First-principles data

Crystal  System  Theory  Remark  pre-modification mean Bader charge of surface Sr that becomes bonded to 4 added S [e]  Mean net atomic charge (Bader) after modification, surface Sr with 4 added S neighbours [e]  ⟨d(Sr–O)⟩ of the intact back bonds before modification for surface Sr bonded to 4 of the added S atoms [Å]  avg. Sr-O back bond length, modified surface, intact bonds, surface Sr with 4 added S [Å]
initially bare tetragonal SrTiO3(001), SrO-ended, after replacing 7.4 O per nm² by S  1.21 nm² cell  r2SCAN+rVV10  a rebuilt layer, which a real surface needn't reach  1.61  1.52  2.623  2.753